{"formula": "w-aluminum nitride", "case": "under biaxial strain of -2.4% in the (112̄0) plane", "xc": "r²SCAN", "out-of-plane strain normal to (112̄0) [%]": 1.668}
{"formula": "TaWNb₂C₄", "sg": "Pmm2", "xc": "GGA-PBEsol", "K_0 [GPa]": 319}
{"formula": "tristrontium aluminate", "sg": "I4/mmm", "case": "under biaxial strain of +0.8% in the (001) plane", "experiment": "unstrained Sr3Al2O6 (Pa-3): band gap 6.3 eV", "xc": "B3PW91", "calculated bandgap energy [eV]": 3.94}
{"formula": "LaLuTa₂O₈", "sg": "C2", "xc": "LAK", "calculated bandgap energy [eV]": 4.80}
{"formula": "ordered Sc₀.₂In₀.₄Ga₀.₄N", "sg": "Imm2", "xc": "BEEF-vdW", "mean atomic volume [Å³ per atom]": 14.1}
{"formula": "Ca2AuBi", "sg": "Fm-3m", "xc": "HSE", "remark": "doubtful: the gap is so narrow that the bands may be crossed or inverted", "calculated E_g (direct) [eV]": 0.068}
{"formula": "ZrNbC2", "sg": "R-3m", "xc": "AM05", "formation energy [eV/atom]": -0.79}
{"formula": "ordered AlSb₀.₂₅As₀.₇₅", "sg": "P2₁", "xc": "GGA-PBEsol", "mean atomic volume [Å³ per atom]": 22.2}